First-principles data

Q: What does DFT (r2SCAN) give for Hf2ZrNi4Bi2Sb2 (I-42m)?
A: The Sb 5p orbital occupancy per atom is 3.7 and the normalized first moment of the occupied Sb 5p projected density of states about the VBM is -3.55 eV.

Q: What does DFT (r2SCAN) give for Sc2HfAl3 (Imma)?
A: The average QTAIM charge of Sc is 1.24 e, the average QTAIM charge of Hf is 0.58 e and the average QTAIM charge of Al is -1.02 e.

Task: estimate the DFT (r2SCAN) result for ordered Hf2.5Zr0.5C2 (C2/m).
Answer: unscreened free-carrier plasma energy ħω_p 2.67 eV, minimum unscreened plasma energy over polarizations 1.92 eV, energy of the lowest plasmon mode 20.29 eV, absorptance averaged over the solar spectrum in the opaque limit 50 %, visible light transmittance of a 10 nm film 34 % and width of the energy range where the principal components of Re ε differ in sign 0.00 eV

Q: What does DFT (r2SCAN) give for V4MoFe3 (Pmmm)?
A: The site-resolved magnetic moment (Mo) is 0.47 μ_B.

Task: estimate the r²SCAN+U+rVV10 result for RbKCoBr4 (P2_1/m).
Answer: formation energy from the elements -1.45 eV per atom

Task: estimate the DFT (r2SCAN) result for LaNiRhGe2 (I-4m2).
Answer: optical dielectric constant (real part, 633 nm) 3.8 and dielectric loss factor ε″ at 633 nm wavelength 14

Task: estimate the DFT (r2SCAN) result for La2MgPd4Zn3 (P-4m2).
Answer: elastic tensor component C11 113 GPa, elastic tensor component C12 72.7 GPa, elastic tensor component C13 84.1 GPa, elastic tensor component C33 119 GPa, elastic tensor component C44 23.1 GPa and elastic tensor component C66 24.4 GPa

Q: What does DFT (r2SCAN) give for Mg2Cu3P (P6_3/mmc)?
A: The reflectance at a wavelength of 450 nm is 53 %, the reflectance at a wavelength of 550 nm is 54 %, the reflectance at a wavelength of 633 nm is 50 % and the reflectance at a wavelength of 650 nm is 50 %.